PBE0@PBE predicts that a neutral Te vacancy (next to 1 Cd and 3 Zn) in ZnCdTe$_{2}$ (R3m) (28-atom host supercell) has a calculated widest gap in the density of states around E$_{F}$ of 2.417 eV and a calculated E$_{LUMO}$ − E$_{HOMO}$ of 2.417 eV. DFT-PBE predicts that a neutral Ge vacancy in Ge3Si3N8 (R3) (28-atom cell) has a calculated widest gap in the density of states around E$_{F}$ of 2.038 eV and a calculated E$_{LUMO}$ − E$_{HOMO}$ of 0.000 eV. DFT-HSE06 gives WMoS$_{2}$Te$_{2}$ (P3m1) a calculated widest gap in the density of states around E$_{F}$ of 0.940 eV and a calculated E$_{LUMO}$ − E$_{HOMO}$ of 0.940 eV. DFT-PBE gives a neutral O vacancy (site 8 of 14) in SiO$_{2}$ (Cm) (36-atom host supercell) a calculated widest gap in the density of states around E$_{F}$ of 5.210 eV and a calculated E$_{LUMO}$ − E$_{HOMO}$ of 5.210 eV. When undoped SiO2 (phase not stated) is measured, the band gap is 9.0 eV (300 K).